According to DFT-r2SCAN, a Li₂TiF₆(110) slab in P4₂/mnm (terminated by F over 2 F, from the bulk band edges) has an electron affinity of 5.2 eV.